First-principles data

LDA run on Bi1 In1 Sb2 Te6 [R3m, rhombohedral] finished: incompressibility = 41 GPa
MACE-MPA-0+D3(BJ) (machine-learned potential) run on ordered ZrS1.5Se0.5 [P3m1, trigonal] finished: incompressibility = 41 GPa
PET-OMat-S (machine-learned potential) run on Cr1 N2 Ta1 [P4/mmm, tetragonal] finished: incompressibility = 269 GPa
PET-MAD-S 1.6+D3(BJ) (machine-learned potential) run on Ge2 Pt3 Si1 Ti3 [C222, orthorhombic] finished: incompressibility = 170 GPa
PET-OMat-S (machine-learned potential) run on Al8N5P3 [P3m1] finished: incompressibility = 123 GPa
PBE run on arsenic monoselenide (AsSe) [Fm-3m, cubic], at the lattice parameters of AsTe finished: incompressibility = 29 GPa
PET-OMat-S (machine-learned potential) run on HfW2TiSi4 [Pm] finished: incompressibility = 181 GPa
PBEsol run on CuZnO2 [P3m1] finished: incompressibility = 149 GPa